First-principles data

When RbLiHgTe$_{2}$ (I-4m2) is calculated with DFT (PBEsol), the harmonic mean of the directional hole effective masses is 0.175 m_e, the shear modulus (VRH average) is 10.18 GPa, the VRH-averaged elastic modulus E is 26.27 GPa, the single-crystal elastic constant C11 is 47.13 GPa and the single-crystal elastic constant C12 is 7.26 GPa. When SrMgPCl (P3m1) is calculated with mTASK (remark: doubtful), the harmonic mean of the directional hole effective masses is 0.680 m_e. When CsRbZn$_{2}$I$_{6}$ (Cm) is calculated with DFT-LDA (remark: doubtful: it relaxed to a cell whose proportions differ from the given one's by over 8%), the harmonic mean of the directional hole effective masses is 0.715 m_e, the highest phonon frequency at q = 0 for the cell used in the calculation is 205.4 cm-1 and the formation energy referenced to the Cmc21 phases of CsZnI$_{3}$ and RbZnI$_{3}$ is 0.199 meV atom⁻¹. We ran TASK on SnZrSe$_{4}$ (I-4) (remark: doubtful) and found that its harmonic mean of the directional hole effective masses is 1.015 m_e.